a-InGaZnO4, Zn atom (bonded to 4 O; 3.36 Å from the defect) at an O vacancy holding one H (charge -1; as H on metal; the missing O was bonded to 1 Ga and 2 Zn; nearest metals Ga at 1.8 Å, Zn at 2.1 Å, In at 2.5 Å, Zn at 3.0 Å and Zn at 3.4 Å) / LAK on r2SCAN geometries (remark: such values missed their lab check; a learned potential made the glass; metals trap two of the electrons, and in HSE06 such forms are almost never as stable as charge +1; includes a lasting rearrangement of the glass) / ⁶⁷Zn quadrupolar coupling constant C_Q -21.8 MHz